DFT results

At the hybrid DFT (HSE06) level, hafnium niobium antimonide (Hf2NbSb) (P4/mmm) shows a bulk modulus of 136 GPa.

At the hybrid DFT (HSE06) level, a neutral Pb vacancy (site 3 of 4) in Pb7SnSe8 (P-1) (32-atom cell, from the pure elements) (remark: doubtful: it includes the strain energy of another functional's geometry) shows a defect formation energy of 1.54 eV.